First-principles data

Cs2MoI3Br3 [P-3m1]; rev-vdW-DF2; net magnetic moment 0.22 μB/atom